Calculated properties

Compound  System  Theory  Remark  Bond length O-Ta [Å]  Bond length O-Ta (to the adsorbate) [Å]
amorphous Ta2O5 bearing 4.7 OH groups per square nanometer  surface O atom (bonded to Ta, and to Ta of the adsorbate; 1.0 Å below the adsorbate-free surface's top heavy atom) beside the adsorbed product of the step O-H* + TaCl5 → O-TaCl4* + HCl, coverage = 0.79/nm2  r²SCAN+rVV10  one small patch, and a learned potential made the glass; the surface is metastable, as it has a lower form; the product may have lower forms  2.11  1.77